Computed values

When Li1 Pt1 Si1 Y1 in F-43m is calculated with MACE-MPA-0 (machine-learned potential), the bulk modulus is 114 GPa.
When NaAgTe in F-43m is calculated with AM05, the bulk modulus is 32 GPa.
We ran DFT (PBEsol) on Ag1 Cu2 Ir3 Sc6 in Immm and found that its bulk modulus is 137 GPa.
When B1 Ga2 Pd3 in Pmm2 is calculated with DFT (PBEsol), the bulk modulus is 166 GPa.
When Pb2SrS3 in P-3m1 is calculated with DFT (PBEsol), the bulk modulus is 58 GPa.
We ran PET-MAD-S 1.6 (machine-learned potential) on Ag3VS2Te2 in Cmm2 and found that its bulk modulus is 21 GPa.
We ran HSE06 hybrid DFT on Ge1 La1 P1 Ru2 in I4mm and found that its bulk modulus is 135 GPa.
We ran DFT (PBEsol) on S4 Sc1 Y3 in Pm-3m and found that its bulk modulus is 104 GPa.